First-principles data

Task: estimate the DFT (r2SCAN) result for an a-Hf0.9Ti0.1O2/WSe2 monolayer gate stack (remark: a learned potential made the glass; this method failed its lab check).
Answer: insulator density 8.658 g/cm³ and insulator's optical permittivity 4.245